Calculations on the (10$\bar{1}$0) surface plane of SnHgYb (#186) (HgSn-terminated, with 2 Yb beneath) with r²SCAN yield a work function of 4.4 eV.

Calculations on the (001) surface of NdPdSn (Pnma) (ending in Nd over PdSn) with r²SCAN yield a γ$_{surf}$ of 1.4 J/m2.

With r²SCAN, we obtain for the (1 0 0) surface plane of TiGe (#62) (Ge-terminated, with Ti beneath) a work function of 4.8 eV.

With r²SCAN, we obtain for a neutral O vacancy in Ba4GaSbO8 (Cmmm) (site 8o at 0.26 0 0.26, O-rich) a defect formation energy (no ionic relaxation) of 4.76 eV and a Δμ$_{tot}$ of 0.0 μB.

Calculations on an O vacancy defect in SnTiO$_{3}$ (#11) (Wyckoff 2e, x = 0.81, y = 0.25, z = 0.33) with r2SCAN+rVV10 with HSE06 band edges yield an emission bandwidth at 300 K for electron capture by a center of charge +2 of 0.52 eV.

With r2SCAN with HSE06 band edges, we obtain for Sb on the Ge site in ordered Cd$_{0.5}$Zn$_{0.5}$GeP$_{2}$ (#82) (crystallographic site 2d, (x, y, z) = (0, 0.5, 0.75)) a spectral width of the emission at T = 300 K (h⁺ capture, initial q = 0) of 0.29 eV.

With r2SCAN+rVV10 with HSE06 band edges, we obtain for Sb on the Sn site in SnAl$_{4}$Se$_{7}$ (#7) (at the chemical potential limit most favorable to the defect) (remark: further charges may be stable) a formation energy (charge +1, Fermi level at VBM) of -0.81 eV, a formation energy (charge 0, Fermi level at VBM) of 1.21 eV, a formation energy (charge -1, Fermi level at VBM) of 3.01 eV, a formation energy (charge -2, Fermi level at VBM) of 5.78 eV and a formation energy (charge -3, Fermi level at VBM) of 8.45 eV.

With r2SCAN+rVV10, we obtain for WTe2 (P21/m) an out-of-plane distance between a layer's outermost nuclei of 4.15 Å, an interlayer distance in the bulk crystal of 7.19 Å and a distance of closest approach between atoms of different layers of 4.06 Å.